Calculated properties

At the one-shot HSE06 on r²SCAN+rVV10 orbitals and geometries level, a free-standing (100) slab of tetragonal (P42/nmc) HfO2 with 12 cation layers (indexing cell: 3.6 × 3.6 × 5.2 Å, adsorbates: none) (remark: not checked against measurements) shows an energy of the crystal that it was cut from relative to the bulk monoclinic (P21/c) phase of 155.5 meV per cation.
According to LDA on r²SCAN+rVV10 geometries, a free-standing (111) film of 5 cation layers cut from polar orthorhombic (Pca21) ZrO2 (polar axis c, with 4 × (O replaced by NH) on each face per 46 Å² cell) (remark: not checked against measurements) has an energy of the crystal that it was cut from relative to the bulk monoclinic (P21/c) phase of 40.1 meV per cation.
According to r²SCAN on r²SCAN+rVV10 geometries, a free-standing (001) slab of tetragonal (P42/nmc) Hf0.5Zr0.5O2 with 6 cation layers (indices based on a 3.6 × 3.6 × 5.2 Å unit cell, alternating Hf/Zr layers, 2 substitution(s) of 2 F for one O per 26 Å² on each side) (remark: not checked against measurements) has an energy of the crystal that it was cut from relative to the bulk monoclinic (P21/c) phase of 113.7 meV per cation.